Calculated properties

Formula	Case	Functional	Remark	Mixing energy relative to isostructural GaTe and InTe sheets [meV per atom]
Ga2InTe3	2D slab	r²SCAN	doubtful: the cell and its end members may not have kept one structure	8.666